According to DFT (LDA), 2H-MoTe2 [P63/mmc] (-1% uniaxial strain along [1-100]) has an energy relative to the unstrained cell of 1.010 meV/atom and a uniaxial stress, positive in tension of -1.329 GPa.
According to rev-vdW-DF2, Ag3Al2GaSe6 [P31m] has a volume of 21.7 Å³ per atom.
According to DFT-PBEsol, Co8Sn [I4/mmm] has a bulk modulus of 207 GPa.
At the DFT-PBEsol level, AlPtS2 [R-3m] shows an elastic constant C13 of 65.32 GPa, an elastic constant C33 of 457.4 GPa, an elastic constant C44 of 24.16 GPa, a Drude plasma energy (mean over directions) of 3.999 eV, a Drude plasma energy (in the basal plane) of 4.421 eV and a Drude plasma energy (along c) of 2.979 eV.